Calculated properties

Calculations on monoclinic MnMg2O3 (P2/c) with r2SCAN+U yield a calculated minimum vertical gap between the valence and conduction bands of 3.11 eV.
Calculations on orthorhombic ZnFe3 (Cmmm) with r²SCAN yield a mass per unit volume of 7.94 g/cc, a ΔE vs. competing phases of 10 meV/atom, a cohesive energy E_c of 3.87 eV per atom and a DOS(E_F) of 0.36 per eV per atom.
With r²SCAN, we obtain for orthorhombic Pd2Rh2V (Cmmm) a shear modulus of 108 GPa and a Young's modulus E of 278 GPa.
Calculations on Ti2NiCu (Pmmn) with PBE yield a mass per unit volume of 6.47 g/cc, a ΔE vs. competing phases of 51 meV/atom, a cohesive energy E_c of 4.94 eV per atom and a DOS(E_F) of 1.09 per eV per atom.
With a study of an altermagnet's splitting in HSE06 (with r2SCAN+U+rVV10's k-mesh correction), we obtain for orthorhombic CrMn2Br2Cl4 (Pnnm) an average altermagnetic spin splitting (HSE06) of 0.168 eV.
With r²SCAN, we obtain for hexagonal PtMgCe (P-62m) a heat of formation of -0.91 eV per atom.
With r2SCAN+D4, we obtain for WCl6 (Cm) a total magnetic moment per atom of 0.00 μB per atom.
Calculations on orthorhombic GaLiSe2 (gap: HSE06, wavelength: 589, thickness: 500) with r2SCAN+rVV10 with independent particles and HSE06's gap, at 589 nm yield a refractive index at 589 nm (for photon energies below the direct gap) of 2.45 and an optical birefringence at λ = 589 nm (provided ħω is below the direct bandgap) of 0.028.
Calculations on tetragonal LiF·2H2O (P42/m) with r2SCAN+rVV10 yield a mass per unit volume of 1.45 g/cc, a ΔE vs. competing phases of 35 meV/atom and a cohesive energy E_c of 3.76 eV per atom.
With r²SCAN, we obtain for monoclinic ReMgLi4O6 (C2) a total magnetic moment per atom of 0.00 μB per atom.
Calculations on triclinic FeMnK3S4 (P1) with HSE06 yield a largest atomic magnetic moment of 4.13 μ_B, a J_s of 0.00 T and an energy gain of the FM state over the most stable alternative spin configuration of -241 meV per magnetic atom.
With HSE06, we obtain for orthorhombic CdBiCsTe3 (Cmcm) a calculated VBM–CBM gap of 1.38 eV.